DFT (r2SCAN) predicts that Be6SiC4 (P-4m2) has an elastic shear modulus of 234 GPa and a Young's modulus (Y) of 512 GPa.
DFT-PBEsol predicts that D019 Ni3In (remark: the magnetic order is undecided) has a highest magnetic moment on any atom of 0.19 μB, a μ0M of 0.12 T, an absolute spin polarisation at the Fermi level of 64 % and a min(E_non-FM) − EFM of 1 meV per magnetic atom.
DFT (r2SCAN) predicts that the (01-12) surface of Rb2HgP (R-3m) (remark: may be polar) has a surface energy of 0.28 J/m2.
r2SCAN+rVV10 gives La2Co2S5 (P-4m2) a D_calc of 4.61 g/cm^3, a signed distance to the hull of all other phases (positive above) of 71 meV/atom, a cohesive energy of 5.32 eV per atom and a DOS(EF) of 0.03 per eV per atom.